Simulation summary

Task: estimate the GGA-PBEsol result for the band of the Si-O stretch of O bonded to Hf and Si (mixed with the Si-O stretch of OH bonded to Si; one mode per cell) at the reacting site after the step O-Hf(OMe)3* → O-HfH(OMe)2* + H2C=O (earlier: Hf(OMe)4 monomer binds at O-H and loses OMe as MeOH) on hydroxylated α-cristobalite SiO₂(101) (single silanols, 4.9 OH/nm²) (1.6 nm² cell) (remark: another conformer than in r2SCAN+rVV10; the product may have lower forms).
Answer: mean length of the stretching bonds 1.621 Å

Q: What does rev-vdW-DF2 give for the band of the O-H stretch of OH bonded to two Hf (the higher in wavenumber of 2 such; one mode per cell) at the reacting site before the step O-H* + O-HfCl3* → (O)2HfCl2* + HCl (earlier: HfCl4 binds at O-H and loses Cl as HCl) on amorphous HfO2 with 6.7 OH per nm² (1.2 nm² cell) (remark: one small patch, and a learned potential made the glass)?
A: The mean length of the stretching bonds is 0.973 Å.

Q: What does r2SCAN+rVV10 give for the band of the antisymmetric C-H stretch of CH3 bonded to three Ru (2 modes per cell) at the reacting site after the step GaMe3 → GaMe2* + Me* on uncovered (0001) face of ruthenium (1.0 nm² cell) (remark: the product may have lower forms)?
A: The mean length of the stretching bonds is 1.116 Å and the Cartesian force constant between the bond's two atoms (along the bond) is 24.9 eV/Å².

Q: What does r2SCAN+rVV10 give for the band of the antisymmetric Hf-N stretch of N bonded to two C and Hf (mixed with the rock of CH3 bonded to C; skeletal bend at N bonded to two C and Hf; one mode per cell) at the reacting site after the step Si-H* + Hf(NEt2)4 → Si-Hf(NEt2)3* + HNEt2 on H-passivated Si(100)-2×1 surface made up of H–Si–Si–H dimers (1.2 nm² cell) (remark: the product may have lower forms)?
A: The mean length of the stretching bonds is 2.014 Å, the Cartesian force constant between the bond's two atoms (along the bond) is 18.9 eV/Å² and the share of the named motion in the band is 28 %.